Calculated properties

Calculations on trigonal PtBS₃ [P3̄1m] with DFT (r2SCAN) yield a magnetic moment of 0.00 μB/atom.
With hybrid DFT (HSE06), we obtain for orthorhombic Th₂AsON [Cmmm] a magnetic moment of 0.00 μB/atom.
Calculations on monoclinic Na₂HfSe₃ [C2/m] with hybrid DFT (HSE06) yield a magnetic moment of 0.00 μB/atom.
With r²SCAN+rVV10, we obtain for rhombohedral RaPbCl₆ [R3̄] a magnetic moment of 0.00 μB/atom.
Calculations on monoclinic K₂TaO₃(OH) [Cm] with DFT (r2SCAN) yield a magnetic moment of 0.00 μB/atom.
With DFT (r2SCAN), we obtain for monoclinic Cs₂NaFe₂S₄ [C2] a magnetic moment of 0.00 μB/atom.
Calculations on cubic Pd₃TlH [Pm3̄m] with DFT (r2SCAN) yield a magnetic moment of 0.00 μB/atom.
Calculations on Ruddlesden-Popper Sr₃Mn₂O₇ with DFT (r2SCAN) yield a magnetic moment of 0.00 μB/atom.